First-principles data

compound, case, method, remark, reactive adsorption energy from the gas (negative if exothermic) [eV]
"adsorption structure of BCl3 on dehydrated a-SiO2 bearing 1.4 free OH nm⁻² and strained, surface-exposed silicon atoms", "coverage 0.69 per nm², reacted: split into BCl2 (on O) and Cl (on Si), 1 B-Cl bond opened", HSE06-D3//r2SCAN+rVV10, "the same calculation in r2SCAN+rVV10 missed its lab check; one small patch, and a learned potential made the glass; the surface is metastable, as it has a lower form; other products may be lower", -3.62
"F2 on 1L h-BN, free-standing", "coverage 0.74 per nm², reacted: split into F (on N) and F (on B), 1 F-F bond opened", ωB97M-V//r2SCAN+rVV10, not checked against measurements; other products may be lower, -1.63
"CF3COOH adsorbed on H-terminated Si(111), with one H on each top Si atom", "coverage 0.87 per nm², reacted: C2H2O2F3 (with H from the surface, on Si)", ωB97M-V//r2SCAN+rVV10, not checked against measurements; other products may be lower, -1.52
NH2 adsorbed on bare Ti(0001), "coverage 0.84 per nm², reacted: split into NH (on Ti) and H (on Ti), 1 N-H bond opened", RPBE, the same calculation in r2SCAN+rVV10 missed its lab check; the slab's magnetism is unchecked; other products may be lower, -5.40